DFT results

| Compound | Symmetry | Case | Functional | Absorptance of the freestanding film at 589 nm [%] | Absorptance of the freestanding film at 193 nm [%] |
|---|---|---|---|---|---|
| monoclinic HfSSe | P21/m | two-dimensional structure, thickness of 2 layers | r²SCAN+D3(BJ) | 9.315 | 25.59 |
| AlB3N2P2 | Cm | sheet, 2 layers | TASK | 0.000 | 23.12 |
| cubic N2Si(001) surface | Pa-3 | d_slab = 11.1 Å | DFT-PBEsol | 0.000 | 14.05 |